Simulation summary

| Crystal | Case | Theory | Remark | Distance from the attacked Si to the leaving N [Å] | Distance from the attacked Si to the molecule's S [Å] | Distance from the molecule's S to the transferred H [Å] | Distance from the leaving N to the transferred H [Å] |
|---|---|---|---|---|---|---|---|
| amorphous SiOCN with 11% H (modelled as Si40O40N18C10H14) | reaction Si-N + H2S → Si-SH + H-N of one molecule with one Si-N bond, at one 1.81 Å bond picked as typical, with the attacked Si bonded to 2 O and 2 N, and the leaving N to 3 Si at angles of 106° and 127° to the bond, with the molecule beside it, before it reacts | r2SCAN+rVV10 | the glass is a bond-switching model | 1.80 | 4.57 | 1.34 | 4.92 |